DFT results

r²SCAN predicts that Gd-doped wurtzite GaN with Gd on 33.3% of cation sites ((0001) film, -1% epitaxial strain, one Ga32Gd16N48 SQS supercell, single-domain state) (remark: the same calculation in r2SCAN+rVV10 missed its lab check) has a piezoelectric constant d33,f of a clamped film (along its normal) of 5.33 pm/V. DFT-LDA gives Ba-doped polar orthorhombic ZrO2 (Pca2₁) with Ba on 3.12% of cation sites and charge-compensating vacancies on 1.56% of O sites ((001) layer strained biaxially by 0%, random alloy modelled by a single Zr31BaO63 SQS, no domain walls, long axis as 1 and polarization direction as 3, fluorite taken as the nonpolar reference) (remark: not checked against measurements) a piezoelectric constant d33,f of a clamped film (along its normal) of -5.18 pm/V. DFT-LDA predicts that wurtzite AlN alloyed with Ca and Ti at 16.7% and 16.7% of the cation sites, respectively ((0001) film, +3% epitaxial strain, one Al32Ca8Ti8N48 SQS supercell, single-domain state) (remark: the same calculation in r2SCAN+rVV10 missed its lab check) has a piezoelectric constant d33,f of a clamped film (along its normal) of 15.79 pm/V. r²SCAN+rVV10 predicts that Mg-doped wurtzite ZnO with Mg on 50% of cation sites ((0001) film, -2% epitaxial strain, one Zn24Mg24O48 SQS supercell, single-domain state) (remark: this method missed its lab check) has a piezoelectric constant d33,f of a clamped film (along its normal) of 5.25 pm/V. DFT-LDA predicts that wurtzite GaN with B on 8.33% of the cation sites ((0001) film at -3% biaxial strain, one quasi-random Ga44B4N48 cell, single domain) (remark: the same calculation in r2SCAN+rVV10 missed its lab check; functionals disagree widely) has a piezoelectric constant d33,f of a clamped film (along its normal) of 0.59 pm/V. r²SCAN gives Sc-doped polar orthorhombic ZrO2 (Pca2₁) with Sc on 6.25% of cation sites and charge-compensating vacancies on 1.56% of O sites ((001) layer strained biaxially by 0%, random alloy modelled by a single Zr30Sc2O63 SQS, no domain walls, long axis as 1 and polarization direction as 3, fluorite taken as the nonpolar reference) (remark: not checked against measurements) a piezoelectric constant d33,f of a clamped film (along its normal) of -3.31 pm/V. r²SCAN gives wurtzite AlN ((0001) film at +1% biaxial strain, single domain) (remark: not checked against measurements) a piezoelectric constant d33,f of a clamped film (along its normal) of 4.65 pm/V. DFT-LDA gives AlN (wurtzite), Si content 6.25% of cation sites, compensating cation vacancies 2.08% of cation sites ((0001) film, -3% epitaxial strain, one Al44Si3N48 SQS supercell, single-domain state) (remark: the same calculation in r2SCAN+rVV10 missed its lab check) a piezoelectric constant d33,f of a clamped film (along its normal) of 2.58 pm/V. DFT-LDA predicts that Sr-doped polar orthorhombic Hf0.5Zr0.5O2 (Pca2₁) with Sr on 6.25% of cation sites and charge-compensating vacancies on 3.12% of O sites ((001) layer strained biaxially by 0%, random alloy modelled by a single Hf15Zr15Sr2O62 SQS, no domain walls, long axis as 1 and polarization direction as 3, fluorite taken as the nonpolar reference) (remark: not checked against measurements) has a piezoelectric constant d33,f of a clamped film (along its normal) of -4.55 pm/V. r²SCAN+rVV10 predicts that wurtzite AlN alloyed with Ca and Hf at 16.7% and 16.7% of the cation sites, respectively ((0001) film, 0% epitaxial strain, one Al32Ca8Hf8N48 SQS supercell, single-domain state) (remark: this method missed its lab check) has a piezoelectric constant d33,f of a clamped film (along its normal) of 7.77 pm/V. GGA-PBEsol gives In-doped wurtzite AlN with In on 8.33% of cation sites ((0001) film, +3% epitaxial strain, one Al44In4N48 SQS supercell, single-domain state) (remark: the same calculation in r2SCAN+rVV10 missed its lab check) a piezoelectric constant d33,f of a clamped film (along its normal) of 8.09 pm/V. r²SCAN+rVV10 gives wurtzite ZnO with Be on 25% of the cation sites ((0001) film at -1% biaxial strain, one quasi-random Zn36Be12O48 cell, single domain) (remark: this method missed its lab check) a piezoelectric constant d33,f of a clamped film (along its normal) of 3.39 pm/V.